Crystal	Space group	Case	Functional	Result
LaNi2GeN	Cmcm	-	vdW-DF-C09	theoretical band gap 0.00 eV
lanthanum scandate(11-20) slab	P-6m2	8.9 Å film	MACE-MPA-0 (machine-learned potential)	surface energy 1.75 J/m2